Simulation summary

1. clean TiN(100), reaction Mo(PhEt)2 → Mo(PhEt)* + PhEt* (Mo(PhEt)2 = bis(ethylbenzene)molybdenum) at a full inhibitor layer of 3-hexyne (bound by hexyne → C6H9* + ½ H2; 2.8 per nm²), less one molecule per cell,, 1.78 nm² periodic slab model: optB88-vdW//r2SCAN+rVV10 (remark: not checked against measurements; a structure isn't fully relaxed; from a constrained structure, not a true saddle; the inhibitors move aside, over an unknown barrier) transition-state energy relative to the separated reactants 0.53 eV, increase in TS energy caused by the inhibitor, relative to the uninhibited surface, each at its best site 0.69 eV
2. amorphous phase of Al$_{2}$O$_{3}$, reaction Al-O + H2 → Al-H + H-O of one molecule with one Al-O bond, 3-bond average, typical sites: r2SCAN on r2SCAN+rVV10 geometries (remark: barely checked against measurements; a learned potential made the glass; probably about 0.2 eV too low, to judge by coupled cluster on molecules; the search is unsure in glasses with a metal; many such bonds gave no path; at some sites the attacked bond doesn't fully break; at some sites a higher saddle may lie on the way) ΔE‡ (relative to the separated gas molecule and glass) 2.85 eV